DFT results

We ran PBEsol ΔSCF on r²SCAN+rVV10 geometries on a C atom (bonded to 2 H, O and C) of intact adsorbed EtOH on bare Ru(0001) (coverage 0.99 per nm²) (remark: not checked against measurements) and found that its core-level C 1s binding-energy shift (relative to C bonded to 2 H, O and C in gaseous EtOH, after adding the adsorbate-free surface's work function) is -1.00 eV.

We ran rev-vdW-DF2//r²SCAN+rVV10 on the etch step *HfF4 + *O + HF(g) + H2O(g) → *HfF4-F + *O-H + H2O(g) (HF splitting its H-F bond over HfF4 and O, with H2O as the proton's relay) on non-crystalline HfO₂ with 6.7 F atoms per square nanometre (at a site where one Hf atom starts bonded to O at 1.96, O at 2.03, O at 2.03, F at 2.16, F at 2.18, F at 2.25, F at 2.43 Å, 1.19 nm² cell) (remark: not checked against measurements; a barrierless path may exist; a higher saddle may lie on the way; one patch of a glass that a learned potential made; one site of one small amorphous model; other bonds change too; the saddle covers only a later part of the step; the surface is metastable, as it has a lower form) and found that its max_(i<j) (Ej − Ei) along the reaction path, including desorption is 0.58 eV.